Simulation summary

rhombohedral aluminium monoselenide (AlSe) in R-3m, No. 166 by DFT-LDA => frequency of the lowest Γ-point optical mode (negative values denote imaginary frequencies) 63.00 cm-1
TlZnInI2Br4 in C2 by DFT (PBEsol) => frequency of the lowest Γ-point optical mode (negative values denote imaginary frequencies) 27.65 cm-1, mean high-frequency relative permittivity 4.841, static refractive index n(0) averaged over directions 2.200
orthorhombic In4AsSb3 in Pmm2, No. 25 by vdW-DF2 => frequency of the lowest Γ-point optical mode (negative values denote imaginary frequencies) 31.31 cm-1
γ-gallium monoselenide by DFT-LDA => frequency of the lowest Γ-point optical mode (negative values denote imaginary frequencies) 56.53 cm-1
BaIrNiCu in R3m, +1.6% biaxial strain in the (0001) plane by PET-OMat-S (machine-learned potential) => frequency of the lowest Γ-point optical mode (negative values denote imaginary frequencies) 46.75 cm-1
tetragonal V5Pd in P4/mmm, No. 123 by HSE06 hybrid DFT => frequency of the lowest Γ-point optical mode (negative values denote imaginary frequencies) -60.28 cm-1
BaPdLiGa in R3m by PET-OMat-S (machine-learned potential) => frequency of the lowest Γ-point optical mode (negative values denote imaginary frequencies) 46.01 cm-1
InAl3P2Sb2 in R3m, +1.5% biaxial strain in the (0001) plane by DFT (PBEsol) => frequency of the lowest Γ-point optical mode (negative values denote imaginary frequencies) 40.71 cm-1